gas-phase reaction Ba(allyl)2 → Ba(allyl) + allyl / PBE0-D3(BJ) / smallest Ba-C interatomic distance to the leaving ligand in the reactant 2.850 angstrom / maximum Ba-C distance to the leaving ligand in the reactant 2.898 angstrom / total Wiberg-Mayer bond index to the leaving ligand 0.39 / Σq_Bader over the atoms of the leaving ligand, reactant state -0.74 e / unrelaxed electronic dissociation energy 254 kJ/mol